Simulation summary

Compound  Space group  Case  Theory  Remark  Computed bandgap energy [eV]
MgZn₂N₂  P-3m1, #164  (10-11) surface plane, 7.7-Å-thick slab  HSE06  -  1.44
MnPt₃O₈  R-3m, #166  two-dimensional (2D) nanosheet, layer count 2  HSE06  not the ground state  2.77
TaCu₂Al  P4/mmm, #123  (110) surface plane, 4.0-Å-thick slab  HSE06  -  0.00
wolframite InTaO4  P2/c  -  LDA  -  3.57
SrNiCuSi  P-6m2, #187  (11-20) surface plane, 10.1-Å-thick slab  r2SCAN  -  0.00
InSnSb  R3m, #160  (11-20) surface plane, 6.3-Å-thick slab  LDA  -  0.00
Al₃Ga₃N₅P  P1, #1  -  TASK  -  2.99
Ba₃Zn₄Ge₂  C2/m, #12  -  r2SCAN  -  0.00
Sc₂Co₃Ga  P6₃/mmc, #194  (10-10) surface plane, 4.3-Å-thick slab  HSE06  -  0.00
Mg₃CdZnS₃Se₂  Cm, #8  -  HSE06  -  3.15
TiAl₈  I4/mmm, #139  (100) surface plane, 8.6-Å-thick slab  LDA  -  0.00
Ni₃Ge  -  slab cut parallel to the (100) plane, thickness t ≈ 9 Å  HISS  -  0.00
YIr4Ge6  I-42m  (001) surface, 8.9 Å film  PBEsol  -  0.00
Cd3Se2Te  Imm2  (100) surface, 13.2 Å film  HISS  -  2.30
Ta₂Ni₃Al  P6₃/mmc, #194  (10-10) surface plane, 4.2-Å-thick slab  LDA  -  0.00
Au₂Sb  P6₃/mmc, #194  (0001) surface plane, 8.6-Å-thick slab  r2SCAN  -  0.00
MgAg2Cu  Fm-3m  (110) surface, 11.1 Å film  HSE12s  -  0.00
WPd₄  -  slab cut parallel to the (001) plane, ca. 8 Å thick, outermost palladium exchanged for silver  r2SCAN  -  0.00
Ca₂RhF₈  C2/m, #12  (001) surface plane, 8.5-Å-thick slab  HSE06  -  2.26
CuMnBiSe3  P21/m  (010) surface, 7.9 Å film  HSE06  not the ground state  1.70
LaBi₂Sb₂  Cmcm, #63  (100) surface plane, 9.0-Å-thick slab  HISS  -  0.00
MnCr₂Co₆Ge₃  C2/m, #12  -  PBEsol+DMFT  -  0.00
Hf₄Zr₂MnZn₅  Cm, #8  -  HSE06  -  0.00
Ta8Nb3  C2/m  -  HISS  -  0.00